First-principles data

compound & symmetry & theory & remark & static dielectric constant \\
\hline
GaScO$_{3}$ & R3m & DFT-PBEsol & - & 36 \\
Na3VTe4 & P-43m & DFT-PBEsol & doubtful & 4 \\